{"compound": "one Ag atom on free-standing 1L 1H-MoS2 with a 21.8°-misoriented 5-7 tilt boundary with S-S bonds", "method": "HSE06+rVV10 on r2SCAN+rVV10 geometries", "remark": "the same calculation in r2SCAN+rVV10 missed its lab check", "Eb at the lowest-energy site, relative to the free atom (positive = bound) [eV]": 1.70, "most favourable site energy, adatom on the perfect sheet taken as zero [eV]": -0.98}